crystal, theory, remark, hopping barrier along the step's foot [eV], "barrier for descending the step by a hop, from its upper edge [eV]", "barrier for descending the step by exchange, from its upper edge [eV]"
"single indium adatom at an A-type step, with its square microfacet, on Zn(0001)", PBEsol, the same calculation in r2SCAN+rVV10 missed its lab check on barriers, 0.072, 0.153, 0.144